Calculated properties

- CaIrCoSi2 (I-4m2), (100) surface, 7.9 Å film: DFT-LDA (remark: doubtful: it includes the strain energy of another functional's geometry) surface energy per unit area 2.1 J/m²
- CsRbSb2S4 (C2), (100) surface, 19.7 Å film: optPBE-vdW conduction band minimum below the vacuum level 3.0 eV